Simulation summary

Formula, Symmetry, System, Theory, Result, measured
Si6H22N2O6P2, P2_1/c, -, HSE06+D3(BJ), calculated minimum direct energy gap 5.078 eV, -
ScInS2, P63/mmc, -0.5% biaxial strain in the (10-10) plane, r²SCAN+rVV10+SOC, calculated minimum direct energy gap 1.480 eV, -
C2N2, Pbca, external pressure of 0.5 GPa, r²SCAN+D3(BJ), calculated minimum direct energy gap 4.648 eV, -
AlGaInScSe6, R3, -, DD-PBE0, calculated minimum direct energy gap 1.632 eV, -
ordered Mo0.5W0.5O3, P4mm, -1.6% uniaxial deformation along [110], HSE06@PBE, calculated minimum direct energy gap 1.481 eV, -
C3S8, P-1, external pressure of 2 GPa, rVV10, calculated minimum direct energy gap 1.375 eV, -
Ba3In2O6, I4/mmm, -0.8% biaxial strain in the (001) plane, SCAN0, calculated minimum direct energy gap 3.828 eV; median optical transition energy E_med 10.50 eV, -
AgCsO2, Pmmm, -, evGW@r²SCAN, calculated minimum direct energy gap 3.629 eV, -
C16F8I2, P2_1/c, external pressure of 6 GPa, TASK, calculated minimum direct energy gap 2.298 eV, -
LaAuSe2, Pnnm, -, hybrid DFT (HSE06), calculated minimum direct energy gap 2.405 eV, -
In2Al3As4P, I-4m2, -, B1WC, calculated minimum direct energy gap 1.784 eV, -
Al2HfF8, C2/m, biaxially strained by +1% in the (010) plane, evGW@r²SCAN, calculated minimum direct energy gap 7.688 eV, -
SnZnAgNaS4, I-4, biaxially strained by +1% in the (100) plane, DD-r²SCANH, calculated minimum direct energy gap 2.396 eV, -
In4AlP4Sb, Imm2, at 1 GPa, DFT-PBEsol, calculated minimum direct energy gap 0.346 eV, -
ilmenite SnCdO3, -, -1% uniaxial deformation along [11-20], hybrid DFT (HSE06), calculated minimum direct energy gap 2.902 eV; elastic strain energy 0.730 meV/atom; stress along the uniaxial loading direction (positive for tension) -1.786 GPa, "unstrained SnCdO3 (ilmenite, R-3): band gap 3.07 eV"
Ga4Pb4GeS12, P-42_1c, biaxially strained by +3.6% in the (001) plane, GW (G₀W₀@PBE), calculated minimum direct energy gap 3.188 eV, "unstrained Ga4Pb4GeS12 (tetragonal, P-421c): band gap 2.35 eV (approximate)"